- a-InGaZnO4 at a low density of 5.24 g/cm³, O atom (bonded to 2 In and 2 Zn; 3.70 Å from the defect) at an O vacancy holding two H (charge +2; as one H on metal and a hydroxyl; the missing O was bonded to 2 In and 2 Zn; nearest metals In at 2.0 Å, In at 2.2 Å, Zn at 2.2 Å, Zn at 2.3 Å and Ga at 3.4 Å): LAK on r2SCAN geometries (remark: such values missed their lab check; a learned potential made the glass) ¹⁷O QCC (C_Q) 2.30 MHz
- H_i in a-In-Ga-Zn-O (In:Ga:Zn = 1:3:6): DFT-r2SCAN (remark: a learned potential made the glass; not checked against measurements; leaves out levels buried in the valence band; some of its traps are shallow in r2SCAN, and may ionise in a larger cell) standard deviation over sites of the filled Kohn-Sham defect level (charge -1, as a hydroxyl beside two trapped electrons) 0.34 eV
- In-Ga-Zn oxide (amorphous, 2:2:1 metal atomic ratio), O atom (bonded to 1 In and 2 Ga at 1.85 to 2.16 Å), sample 1, generated by quenching, no defect introduced: r2SCAN with semicore states (remark: such values missed their lab check; a learned potential made the glass) ¹⁷O QCC (C_Q) 5.55 MHz
- β-Si3N4(0001) terminated with 6.0 NH2/nm² and 6.0 NH/nm², etch step (*N)2SiF2 + H2O(g) → (*N)SiF2(OH) + *NH (H2O breaking the Si-N back bond; once the site has reacted with 1 HF; the site also has a dative bond to *NH2), surface area of 1.50 nm² per cell: rev-vdW-DF2//r2SCAN+rVV10 (remark: r2SCAN+rVV10 missed its lab check on barriers; a higher saddle may lie on the way) intrinsic barrier from the adsorbed state 1.00 eV, saddle-point energy relative to the separated reactants 0.46 eV, reverse barrier 1.03 eV
- slab model of the monoclinic HfO2 (011) surface (P21/c, free-standing, 8 cation layers), 3 × (O → 2 F) per face per cell, cell area 37 Å²: r2SCAN+rVV10 (remark: not checked against measurements) average bond length of 3-fold coordinated surface O 2.07 angstrom, average q_Bader of surface O bound to 3 cations -1.28 e
- the gas-phase reaction SiH2Br2 → SiH2Br + Br: optB88-vdW//PBE0-D3(BJ) (remark: not checked against measurements) ΔrH(298 K) 367.0 kJ/mol
- gas-phase dissociative ionization e⁻ + Mo(EtCp)2 → Mo(EtCp) + EtCp⁺ + 2 e⁻: r2SCAN-D4//ωB97X-D3(BJ) (remark: not checked against measurements; a ground state's spin is unsure) thermochemical reaction threshold ΔE(0 K) 12.93 eV
- AlCl3* → AlCl2* + Cl* on Al/Ni-terminated NiAl(110): RPBE//rev-vdW-DF2 (remark: this method puts whole depositions too far uphill) energy of reaction with all species adsorbed separately 0.35 eV
- one H2O molecule on free-standing graphene with a divacancy whose 4 rim atoms are replaced by O: transition-state theory on rev-vdW-DF2 on r2SCAN+rVV10 geometries (remark: not checked against measurements; rough, by a factor of ten or more; no tunnelling) log10 of the permeation rate per pore in s⁻¹ from the gas at 1 bar and 25 °C -64.7, log10 of the permeation rate per pore in s⁻¹ from the gas at 1 bar and 400 °C -25.9
- CC(O)O(ads) on Ir(211): rev-vdW-DF2 minimum bond length from adsorbed-species carbon to surface iridium 1.99 angstrom, minimum bond length from adsorbed-species oxygen to surface iridium 2.14 angstrom, length of the C–C bond in the adsorbed state 1.48 angstrom, maximum C–O bond distance in the adsorbate 1.41 angstrom
- gaseous GeMe3(CF3), name: trimethyl(trifluoromethyl)germane: ωB97X-D3(BJ) q_Hirshfeld(Ge) 0.39 e, net Hirshfeld charge of each methyl (CH3) ligand -0.07 e, Hirshfeld charge q(CF₃) -0.20 e
- V_Ga–3H near the a-Al2O3/a-InGaZnO4 interface, 0.4 Å into the a-InGaZnO4 from interface 1: TASK (remark: one site in one model; a metastable level in HSE06; the same calculation in HSE06 missed its lab check) (+2/+1) charge transition level above the VBM of amorphous InGaZnO4 0.08 eV